Calculated properties

## pristine Al(111) slab, band of the rock of CH3 bonded to Al (2 modes per cell) at the reacting site after the step SiMe3* → SiMe2* + Me* (earlier: SiMe3(NMe2) dissociates at its bond to NMe2), 1.1 nm² surface cell
r2SCAN+rVV10 results
remark: not checked against measurements; the product may have lower forms
I_IR per cell (E ⊥ surface): 9.5 km/mol

## amorphous InGaZnO4 with 6.9 OH/nm², band of the O-H stretch of weakly hydrogen-bonded OH bonded to Ga (one mode per cell) at the reacting site after the step O-ZrCl3* + H2O → O-ZrCl2(OH)* + HCl (earlier: ZrCl4 binds at O-H and loses Cl as HCl), 1.2 nm² surface cell
r2SCAN+rVV10 results
remark: not checked against measurements; one small patch, and a learned potential made the glass; other bonds also changed, which the equation doesn't show; the product may have lower forms
I_IR per cell (E ⊥ surface): 1.5 km/mol

## amorphous SiO2 with 4.1 OH/nm², band of the torsion of OH bonded to Si (mixed with the motion of the slab's own bonds; skeletal bend at Si bonded to four O; the higher in wavenumber of 2 such; one mode per cell) at the reacting site after the step O-H* + SiMe3(OEt) → O-SiMe2(OEt)* + CH4, 1.5 nm² surface cell
DFT (PBEsol) results
remark: not checked against measurements; one small patch, and a learned potential made the glass; the product may have lower forms; less sure, as it couples to atoms that were held; rough, from few k-points
IR intensity per cell summed over both in-plane directions: 370 km/mol

## bare Ir(111), band of the skeletal bend at CH bonded to two C and Co (mixed with the antisymmetric Co-C stretch of CH bonded to two C and Co; the lower in wavenumber of 2 such; 2 modes per cell) at the reacting site after the step CoCp(CO)2 → Co(C5H5)(CO)* + CO*, 1.0 nm² cell
r2SCAN+rVV10 results
remark: not checked against measurements; the product may have lower forms
I_IR per cell (E ⊥ surface): 1.4 km/mol

## bare Co(0001), band of the symmetric Co-O stretch of O bonded to two Co and Mo (one mode per cell) at the reacting site after the step MoO2Cl2 → MoO2Cl* + Cl*, 0.8 nm² cell
r2SCAN+rVV10 results
remark: not checked against measurements; the product may have lower forms
I_IR per cell (E ⊥ surface): 1.4 km/mol

## (10-10) surface of AlN with one NH2 group bonded to each outermost aluminum and one hydrogen atom to each outermost nitrogen, band of the Al-N stretch of NH2 bonded to Al and Hf (one mode per cell) at the reacting site after the step N-H* + Hf(NMe2)4 → N-Hf(NMe2)3* + HNMe2, 0.9 nm² surface cell
r2SCAN+rVV10 results
remark: not checked against measurements; noisy force constants; the product may have lower forms
I_IR per cell (E ⊥ surface): 17 km/mol

## bare β-Ga2O3(010), band of the Si-O stretch of O bonded to two Ga and Si (one mode per cell) at the reacting site after the step SiMe3(NMe2) → SiMe3* + NMe2*, 1.4 nm² cell
r2SCAN+rVV10 results
remark: not checked against measurements; the product may have lower forms
I_IR per cell (E ⊥ surface): 23 km/mol

## Si0.5Ge0.5(100)-(2×1), with one H on each dimer atom, band of the rock of CH2 bonded to C and N (mixed with the rock of CH3 bonded to C; 2 modes per cell) at the reacting site after the step Si-H* + Hf(NEtMe)4 → Si-Hf(NEtMe)3* + HNEtMe, 1.2 nm² cell
rev-vdW-DF2 results
remark: not checked against measurements; one random arrangement of the alloy; the product may have lower forms
I_IR per cell (E ⊥ surface): 0.8 km/mol

## p(2×2) asymmetric-dimer phase of bare Si(100), band of the C-H stretch of CH bonded to two C and Hf (5 modes per cell) at the reacting site after the step HfCp(NMe2)3 → Hf(C5H5)(NMe2)2* + NMe2*, 1.2 nm² surface cell
rev-vdW-DF2 results
remark: not checked against measurements; the product may have lower forms
I_IR per cell (E ⊥ surface): 4.4 km/mol

## β-Si3N4(0001) with NH2 and NH coverages of 6.0 and 6.0 nm⁻², band of the Si-N stretch of NH2 bonded to Hf and Si (one mode per cell) at the reacting site before the step N-Hf(NH2)(NMe2)2* + NH3 → N-Hf(NH2)2(NMe2)* + HNMe2 (earlier: Hf(NMe2)4 binds at N-H and loses NMe2 as HNMe2, then NH3 replaces the grafted group's NMe2 with NH2, releasing HNMe2), 1.5 nm² surface cell
r2SCAN+rVV10 results
remark: not checked against measurements
I_IR per cell (E ⊥ surface): 51 km/mol

## hydroxylated monoclinic HfO2(-111) slab carrying 2.3 bridging and 2.3 terminal OH groups per square nanometer, band of the bend of CH bonded to two C and Ru (mixed with the C-C stretch of CH bonded to two C and Ru; the 3rd highest in wavenumber of 6 such; 2 modes per cell) at the reacting site after the step O-H* + RuCp2 → O-Ru(C5H5)* + CpH, 1.3 nm² surface cell
DFT (PBEsol) results
remark: not checked against measurements; the product may have lower forms
I_IR per cell (E ⊥ surface): 0.0 km/mol

## H-terminated Ge(111) (one H per surface Ge atom), band of the Ge-H stretch of GeH bonded to three Ge (5 modes per cell) at the reacting site before the step Ge-H* + Hf(NMe2)4 → Ge-Hf(NMe2)3* + HNMe2, 1.2 nm² surface cell
DFT (PBEsol) results
remark: not checked against measurements
I_IR per cell (E ⊥ surface): 110 km/mol

## bare Ta(110), band of the bend of CH bonded to two C and Ta (mixed with the C-C stretch of CH bonded to two C and Ta; bend of CH bonded to two C and two Ta; the higher in wavenumber of 2 such; one mode per cell) at the reacting site after the step RuCp2 → Ru(C5H5)* + C5H5*, 1.2 nm² cell
DFT (PBEsol) results
remark: not checked against measurements; the product may have lower forms
I_IR per cell (E ⊥ surface): 0.0 km/mol

## pristine Ru(0001) slab, band of the antisymmetric deformation of CH3 bonded to three Ru (2 modes per cell) at the reacting site after the step SiMe3* → SiMe2* + Me* (earlier: SiMe3(NMe2) dissociates at its bond to NMe2), 1.0 nm² surface cell
r2SCAN+rVV10 results
remark: not checked against measurements; the product may have lower forms
I_IR per cell (E ⊥ surface): 0.0 km/mol

## bare Mo(110), band of the Al-C stretch of CH3 bonded to Al (mixed with the rock of CH3 bonded to Al; one mode per cell) at the reacting site after the step AlMe2(OiPr) → AlMe(OiPr)* + Me*, 1.1 nm² cell
DFT (PBEsol) results
remark: not checked against measurements; the product may have lower forms
I_IR per cell (E ⊥ surface): 5.8 km/mol

## amorphous Al2O3 with 7.2 OH/nm², band of the bend of OH bonded to Al (mixed with the Al-O stretch of OH bonded to Al; motion of the slab's own bonds; the higher in wavenumber of 2 such; one mode per cell) at the reacting site before the step O-H* + HfCl4 → O-HfCl3* + HCl, 1.1 nm² surface cell
rev-vdW-DF2 results
remark: not checked against measurements; one small patch, and a learned potential made the glass; other bonds also changed, which the equation doesn't show
I_IR per cell (E ⊥ surface): 9.3 km/mol